Task: estimate the DD-r2SCAN result for V_O-S_O in baddeleyite-type hafnium dioxide (lowest-energy configuration for each charge state) (remark: not checked against measurements).
Answer: defect relaxation volume in charge state +2 at E_F = E_VBM 8.3 Å³, defect relaxation volume in charge state +2 at E_F = E_CBM 10.8 Å³, dE_f/dε_∥ ((001) biaxial strain, tension positive, charge state +2, E_F = E_VBM) -163 meV/% and dE_f/dε (uniaxial stress ∥ [100], tensile ε > 0, q = +2, E_F = E_VBM) -58 meV/%

Q: What does r2SCAN on HSE06 geometries give for Sn_Si-Al_Si in quartz (silicon(IV) oxide) (P3_221) (charge +1, spin 1, about C1 symmetry, nucleus: Si with 4 O at 1.59 to 1.68 Å, 4.39 Å from the atom with the most spin) (remark: HSE06, which gave the structure, may spread the hole too far)?
A: The local spin population from Voronoi analysis is -0.014 electrons.